DFT results

crystal, space group, case, method, remark, result
"CH3CHCH* -> CH2CHCH* + H* on RhSi(011) with the MnP structure, Si-terminated, in the b < a < c setting", -, -, optB88-vdW//rev-vdW-DF2, the same calculation in rev-vdW-DF2 missed its lab check, activation energy from the adsorbed reactant 0.95 eV
gas-phase reaction [BeI2]2 → 2 BeI2, -, -, ωB97M(2)//PBE0-D3(BJ), not checked against measurements, enthalpy of dissociation at 298 K 89.5 kJ/mol
a-InGaZnO4 model prepared by cooling at 270 K/ps, -, "O atom (bonded to 2 In and 2 Ga; to 2 In and 1 Ga without the defect; 2.66 Å from the defect) at an O vacancy holding one H (charge -1; as H on metal; the missing O was bonded to 2 In, 1 Ga and 1 Zn; nearest metals In at 1.9 Å, Ga at 1.9 Å, Zn at 2.0 Å, In at 2.7 Å and Ga at 3.6 Å)", r2SCAN meta-GGA, "not checked against measurements; a learned potential made the glass; it may ionize in a larger cell; metals trap two of the electrons, and in HSE06 such forms are almost never as stable as charge +1; without the cell's charged background, about 0.2 eV higher per unit of positive charge; with the core hole its sign may differ", initial-state contribution to the O 1s binding energy shift from the average over O atoms in the defect-free film 0.64 eV; initial-state chemical shift of the O 1s XPS binding energy from the same atom's defect-free value 0.17 eV
4H-SiC, P63mc, "interstitial Si, 4H polytype, charge +4, atom: C with 5 Si at 1.83 to 2.02 Å, 1.8 Å from the defect", r2SCAN ΔSCF, such values missed their lab check, "C 1s XPS chemical shift vs. the equivalent site in the defect-free crystal 2.99 eV; ΔE_B(C 1s) relative to the perfect-crystal C site average 2.96 eV; initial-state component of the carbon 1s XPS chemical shift, referenced to the same crystallographic site in the defect-free host 3.15 eV; ΔE_B(C 1s) due to final-state effects (vs. the same site in the pristine host) -0.16 eV"
diamond cubic silicon, Fd-3m, "Sb–Si defect pair (Sb_Si–Si_i), charge 0, spin 1/2, about Cs symmetry, nucleus: Si with 4 Si at 2.30 to 2.36 Å, 3.69 Å from the atom with the most spin, mean of 2 alike", DD-PBE0 on HSE06 geometries, the isotropic part lacks core polarization, ²⁹Si isotropic hf coupling (A_xx + A_yy + A_zz)/3 -34.3 MHz; axial component b of the ²⁹Si hyperfine tensor (A∥ = a + 2b) -1.94 MHz
elementary step CH3CHCH* + * → CH3CCH* + H* on tetragonal MoSi2(112) with Si termination, -, -, r2SCAN+rVV10//rev-vdW-DF2, the same calculation in rev-vdW-DF2 missed its lab check; the surface itself rearranges; the saddle is mainly another motion than the bond's breaking, activation energy from the adsorbed reactant 1.47 eV
gas-phase EI fragmentation pathway CH2ClBr + e⁻ → CH2Cl + Br⁺ + 2e⁻, -, -, CCSD(T)//ωB97X-D3(BJ), -, thermochemical threshold at 0 K 14.36 eV
Tl at the Σ5 (310)[001] symmetric tilt grain boundary in fcc Au, -, one solute atom per 0.54 nm², RPBE, only its sign in r2SCAN was checked against measurements, "Rice-Wang ΔW_sep per solute, most favorable free-surface site on either side of the fracture (< 0 embrittling) -0.58 eV"
reaction MoCp(CO)2(NO)* → Mo(CO)2(NO)* + (Cp)* on Mo(321) precovered with 1.8 (Cp) per nm², -, surface cell area 1.67 nm², rev-vdW-DF2, "the barrier may be far too high, as the path may not begin at the reactant's lowest pose", breaking Mo-C bond distance at the TS 2.76 Å; TS imaginary mode frequency with a frozen slab (absolute value) 47 cm^-1; Bader charge on the adsorbate in the transition state (net) -3.73 e; ΔZPE‡ (forward) -0.11 eV
bare MgO(100), -, "etch step PF3(g) → F (on 2 Mg) + PF2 (on 2 Mg and 1 O) (PF3 breaking its P-F bond), 1.41 nm² cell", RPBE//r2SCAN+rVV10, not checked against measurements; the path starts from an adduct; the product is barely a minimum; the saddle covers only a later part of the step; the saddle covers only part of the step; the saddle may be that of another motion, reverse barrier height 0.01 eV
regular Si-N bond near the interface of Si3N4 on the polar faces of GaN, -, "1.1 Å into the amorphous Si3N4 from interface 2, the N face, (000-1), of GaN against Si3N4, total charge 0, reaction: Si-N + H2O → Si-OH + H-N", HSE06 hybrid DFT, "one path at one site in one model; the bonds that change differ from those named; an end point may not be fully relaxed; may include a change elsewhere in the stack; a higher saddle may be missing; more than one step, with one saddle converged; not checked against measurements", activation energy of the forward reaction 1.58 eV
amorphous HfO2 surface with an OH density of 6.7 nm⁻², -, "reaction O-H* + HfCl4 → O-HfCl3* + HCl at a full inhibitor layer of 3-hexyne (bound by hexyne + H* → C6H11*; 2.5 per nm²), 1.19 nm² surface unit cell, gas-phase pressure of 10 Pa", transition-state theory on ωB97M-V//r2SCAN+rVV10, not checked against measurements; includes a rearrangement of the surface; one patch of a glass that a learned potential made; with estimated vibrations, "log₁₀ of the net reaction rate per surface site (s⁻¹) at 150 °C, side reactions ignored -3.2; log₁₀ of the net reaction rate per surface site (s⁻¹) at 250 °C, side reactions ignored -0.1; log₁₀ of the net reaction rate per surface site (s⁻¹) at 350 °C, side reactions ignored 2.0"